Calculated properties

1. AgCo₂Ni [No. 123], substitutional Pd impurity at the Ni site, site fraction 1/8: BEEF-vdW electronic density of states near the Fermi level (within about 0.4 eV) 1.277 states/eV per atom, spin polarization near the Fermi level -78.45 %, net spin magnetic moment per cell 31.54 μ_B, maximum spin magnetic moment on a single atom 1.764 μ_B
2. NbTe₂ (niobium ditelluride), substitutional In impurity at the Nb site in a sheet, site fraction 1/12: MACE-MPA-0 (machine-learned potential) energy of substitution 2.16 eV
3. Au₅In₄Ni [No. 12]: GGA-PBEsol volume per atom 19.9 A^3/atom
4. AsIn₃N₂ [No. 8], neutral missing In atom (site 4 of 6), 36-site supercell, all Δμ = 0 relative to the elemental phases: r2SCAN+D4 (remark: doubtful: it includes the strain energy of another functional's geometry) defect formation enthalpy ΔHf 5.19 eV